First-principles data

Calculations on an O atom (bonded to 4 In; 3.36 Å from the defect) at interstitial H (charge -1; as a hydroxyl; nearest metals Zn at 2.3 Å, In at 2.4 Å, Zn at 2.4 Å, Zn at 2.5 Å and Zn at 2.8 Å) in amorphous form of InGaZnO4 with r²SCAN (remark: such values missed their lab check; a learned potential made the glass; it may ionize in a larger cell; metals trap two of the electrons, and in HSE06 such forms are almost never as stable as charge +1; includes a lasting rearrangement of the glass) yield a quadrupole coupling C_Q of ¹⁷O of 2.31 MHz and a field-gradient asymmetry η of 0.37.